{"compound": "MnMoGe₂", "space_group": "P2₁", "system": "-2% biaxial strain in the (001) plane", "method": "MACE-MPA-0 (machine-learned potential)", "mean atomic volume [Å³ per atom]": 14.5}
{"compound": "KAg2PS4", "space_group": "I-42m", "method": "r2SCAN+D3(BJ)", "m_e* [m_e]": 0.26}
{"compound": "HfZrNb₂O₈", "space_group": "C2/m", "method": "MACE-MPA-0 (machine-learned potential)", "remark": "without LO-TO splitting", "highest Γ-point phonon frequency [cm^-1]": 618}
{"compound": "alpha-sodium hydroxide", "space_group": "Cmcm", "method": "DFT (LDA)", "remark": "without LO-TO splitting", "highest Γ-point phonon frequency [cm^-1]": 3612}
{"compound": "ordered Ga₀.₅Al₀.₅Sb", "space_group": "Cm", "system": "+1.6% uniaxial strain along [001], other dimensions held", "method": "DFT (LDA)", "remark": "doubtful: the gap is so narrow that the bands may be inverted", "m_e* [m_e]": 0.06}
{"compound": "HfV3O8", "space_group": "Pm", "method": "DFT-PBE", "remark": "doubtful", "maximum atom-resolved spin moment [μ_B]": 0.814}
{"compound": "C₃Si₃N₈", "space_group": "Pm", "method": "DFT-PBEsol", "remark": "doubtful", "E_form [eV/atom]": -0.13}
{"compound": "Sn₃S₂Se", "space_group": "P3̄m1", "method": "DFT-r2SCAN", "G_VRH [GPa]": 32.04, "Young's modulus (Voigt–Reuss–Hill average) [GPa]": 80.81, "elastic stiffness constant C11 [GPa]": 96.88, "elastic stiffness constant C12 [GPa]": 29.65, "elastic stiffness constant C13 [GPa]": 42.84, "elastic stiffness constant C33 [GPa]": 82.97}
{"compound": "CoNi₄Si₁₀", "space_group": "Immm", "method": "DFT (LDA)", "DOS near E_F (about ±0.4 eV) [states/eV per atom]": 0.223}
{"compound": "NaNiSnO₄", "space_group": "Pmc2₁", "method": "DFT-r2SCAN", "total magnetic moment per atom [μ_B/atom]": 0.14}
{"compound": "DyFe₄Cd₂", "space_group": "I4/mcm", "method": "DFT-PBE", "E_form [eV/atom]": 0.16}
{"compound": "ZrVN2", "space_group": "P4/mmm", "method": "MACE-MPA-0 (machine-learned potential)", "elastic stiffness constant C44 [GPa]": 82.00, "polycrystalline Poisson's ratio ν (Hill average)": 0.309, "isotropic aggregate V_P [km s⁻¹]": 7.448, "polycrystalline transverse sound velocity [km s⁻¹]": 3.916, "θ_D from elastic constants [K]": 590.6}
{"compound": "MgZnGe₂O₆", "space_group": "R3", "method": "DFT-r2SCAN", "m_e* [m_e]": 0.31}
{"compound": "tantalum disilicide (TaSi₂)", "space_group": "Fddd", "method": "DFT-PBE", "density of states at the Fermi level [states/eV per atom]": 0.311}
{"compound": "GaAlB2N4", "space_group": "Amm2", "system": "+1% uniaxial strain along [100]", "method": "DFT (LDA)", "remark": "doubtful", "m_e* [m_e]": 0.49}
{"compound": "SrTiO3", "space_group": "P4mm", "method": "DFT-HSE06", "calculated energy gap [eV]": 3.22, "measured": "SrTiO3 (cubic perovskite, Pm-3m): band gap 3.2 eV"}